{"compound": "Zn5AgIr2Mg2", "space_group": "P4/mbm, tetragonal", "method": "DFT-r2SCAN", "absorption cross section per unit volume of a small sphere in water from 400 to 700 nm [μm²/μm³]": 20, "absorption cross section per unit volume of a small sphere in water from 700 to 1350 nm [μm²/μm³]": 4.5}